Simulation summary

tetragonal Ag2CdZrS4 (I-42m, tetragonal) / DD-r2SCANH / calculated minimum direct band gap: 2.928 eV
tetragonal ordered Rb0.5Li0.5HCl2 (I422, tetragonal) / PBEsol / calculated minimum direct band gap: 4.773 eV
Pb6SSe5 (C2/m), -0.5% biaxial strain in the (100) plane / HISS / calculated minimum direct band gap: 0.878 eV / E(ε) − E(0): 0.370 meV per atom / mean biaxial stress (tension positive): -0.416 GPa
monoclinic LuScAu2O6 (P2/m, monoclinic), under biaxial strain of +1.5% in the (100) plane / r2SCAN / calculated minimum direct band gap: 0.699 eV